With DFT-PBEsol, we obtain for Fe5Si3 (space group Cmmm) a cell length a of 5.489 Å, a unit cell dimension b of 7.780 Å, a cell length c of 3.874 Å, a calculated density of 7.295 g/cc, an average nearest-neighbour interatomic distance of 2.361 Å and an average distance from Fe to its 8 nearest neighbors of 2.380 Å. In experiments on Fe5Si3 (P63/mcm), the density is 6.474 g/cm³ (X-ray). With revTPSS, we obtain for Se incorporated on the Sb sublattice (Se<sub>Sb</sub>) (next to 4 Ga) in ordered Ga<sub>0.6</sub>Al<sub>0.4</sub>P<sub>0.6</sub>Sb<sub>0.4</sub> (space group R3m) (substituted fraction x = 1/8) an electronic DOS in a window of about ±0.4 eV centered on the Fermi energy of 0.160 states/eV per atom. Calculations on a (100) slab of AlB<sub>2</sub>N<sub>2</sub>P (space group I-4m2) (film thickness 7.4 Å) with DFT-HSE06 yield an EA of 3.9 eV. With r2SCAN+D4, we obtain for a (100) slab of AlGaNAs (space group Pmn2<sub>1</sub>) (film thickness 6.9 Å) a surface energy γ of 0.9 J m-2. With DFT-r2SCAN, we obtain for Ti incorporated on the Zr sublattice (Ti<sub>Zr</sub>) (14-fold site) in SnAl<sub>2</sub>Zr<sub>5</sub> (space group Fmmm) (substituted fraction x = 1/20) a cell length a of 10.39 Å, a unit cell dimension b of 10.40 Å, a cell length c of 12.56 Å, a mean dopant–neighbour distance over the 14 closest atoms of 3.164 Å and a relative variation of the volume per atom of -0.878 %. Calculations on a neutral vacant Ti site (Va<sub>Ti</sub>) (site 1 of 3) in Co<sub>6</sub>Ti<sub>5</sub>Sc (space group Immm) (24 atoms/cell) with DFT-r2SCAN yield an average outward displacement of the defect's nearest neighbors of 0.155 Å and a maximum host-atom displacement of 0.226 Å. Calculations on a (100) slab of Zn<sub>2</sub>Pd<sub>8</sub>Pt (space group C2/m) (film thickness 20.1 Å) with mBEEF (remark: doubtful: it includes the strain energy of another functional's geometry) yield a surface energy γ of 1.6 J m-2. Calculations on Mn substituting for Sc in thortveitite (Sc2Si2O7) (space group C2/m) (1 in 6) with DFT-r2SCAN yield a net spin magnetic moment per cell of 4 Bohr magnetons and a maximum site-projected spin moment of 3.754 Bohr magnetons.